Q: What does r2SCAN give for a Zn atom (neighbours O at 1.91, 1.97, 2.00 and 2.13 Å; nearest metal Zn at 2.86 Å; 3.69 Å from the defect) at an O vacancy (charge +2; the missing O was bonded to 1 Ga and 3 Zn; nearest metals Zn at 2.3 Å, Zn at 2.8 Å, Zn at 3.3 Å, Zn at 3.3 Å and Zn at 3.6 Å) in amorphous gallium zinc oxide with an atomic Ga:Zn ratio of 1:2 (remark: not checked against measurements; a learned potential made the glass; includes a lasting rearrangement of the glass; without the cell's charged background, about 0.2 eV higher per unit of positive charge; with the core hole its sign may differ)?
A: The initial-state Zn 1s binding-energy shift (relative to its element's mean in the defect-free film) is -0.53 eV and the initial-state Zn 1s binding-energy shift (relative to the same atom without the defect) is -0.87 eV.